{"compound": "NbTi7O16", "space_group": "Immm, No. 71", "method": "r²SCANh", "highest magnetic moment on any atom [μB]": 0.05, "saturation magnetic polarisation Js [T]": 0.02}
{"compound": "Pt5HfSi", "space_group": "P4/mmm, No. 123", "method": "r2SCAN", "cell volume per atom [A^3/atom]": 15.8}
{"compound": "V4C3", "space_group": "Cmmm, No. 65", "method": "r2SCAN", "elongation of the crystal's equilibrium form": 1.21, "flatness of the Wulff polyhedron": 1.025, "percentage area of the main crystallographic form in the equilibrium habit [%]": 69, "weighted surface energy γ̄ (Wulff shape) [J/m^2]": 1.96, "E_f of a 5 nm nanoparticle [eV per atom]": -0.401, "Wadell sphericity of the Wulff polyhedron": 0.81}
{"compound": "Sc2SiTe", "space_group": "I41/amd", "method": "r²SCAN+rVV10", "heat of formation [eV per atom]": -1.03}
{"compound": "Co5Fe", "space_group": "P-3m1, No. 164", "method": "r2SCAN", "incompressibility [GPa]": 204}
{"compound": "ordered AgIn0.5Ga0.5TeSe", "space_group": "C2, No. 5", "method": "the study of doping limits (r²SCAN+rVV10, against HSE06's band edges)", "n-type doping limit below the conduction band minimum [eV]": 0.26}
{"compound": "ZrNb5C6", "space_group": "C2/m", "method": "LDA", "shear elastic modulus [GPa]": 217, "elastic modulus (E) [GPa]": 530}
{"compound": "V4NiCuO12", "space_group": "C2, No. 5", "method": "HSE06", "theoretical min. direct gap [eV]": 3.41, "crystal density [g/cm3]": 3.62, "E_compound − E_competing phases [meV per atom]": 8}
{"compound": "Gd5Ni2Bi", "space_group": "I4/mcm", "system": "(001) surface", "method": "r2SCAN", "adsorption energy of the undissociated H2 molecule with the r²SCAN meta-GGA [eV]": -0.07}
{"compound": "SnPtO4", "space_group": "Cmmm, No. 65", "system": "neutral oxygen vacancy (VO)", "method": "HSE06", "M_tot(with vacancy) − M_tot(pristine) [μB]": 0.00}
{"compound": "SnLaO", "space_group": "P4/nmm, No. 129", "method": "PBEsol", "crystal density [g/cm3]": 6.69, "E_compound − E_competing phases [meV per atom]": -28, "electronic density of states at the Fermi level N(EF) [per eV per atom]": 0.22}
{"compound": "Nb2SrO6", "space_group": "C2/c, No. 15", "method": "HSE06", "heat of formation [eV per atom]": -2.89}